{"formula": "AlN, layered hexagonal, buckling suppressed by constraint, cation-site dopants Zn (8.33%) and Hf (8.33%)", "case": "clamped to the wurtzite phase's (0001) plane at +1% biaxial strain, one quasi-random Al40Zn4Hf4N48 cell", "xc": "r2SCAN+rVV10", "effective coordination number of nitrogen": 3.6, "average bond distance of N to its bonded neighbors [angstrom]": 1.873}
{"formula": "tetragonal (P42/nmc) HfO2 with N on 3.12% of the anion sites and H on 3.12% of the anion sites", "case": "stress-free, Hf32O60N2H2 cell", "xc": "r2SCAN+rVV10", "effective coordination number of nitrogen": 3.8, "average bond distance of N to its bonded neighbors [angstrom]": 2.120}